crystal, symmetry, case, theory, remark, total magnetic moment per atom [Bohr magnetons per atom]
Fe2Pt2Pd5(010), C2/m, 3.8 Å slab, HSE06, -, 1.05
Rh4Co, C2/m, -, PBEsol+SOC, -, 0.36
PuI3, Cmcm, -, rVV10, -, 1.25
HfCo6Ga5, Cmmm, "(010) surface, 18.3 Å film", HSE06, -, 0.62
Pu2Ni2Sn(100), P4/mbm, 7.0 Å slab, HSE06, not the ground state, 2.13
NaTl2CrCl6(10-10), P-3m1, 11.9 Å slab, TASK, -, 0.30
Fe2Pt2PdNi2, C2/m, "(001) surface, 11.7 Å film", r²SCAN, -, 1.33
Sr2MnO3F, P4/nmm, "(100) surface, 3.8 Å film", r²SCAN, not the ground state, 0.57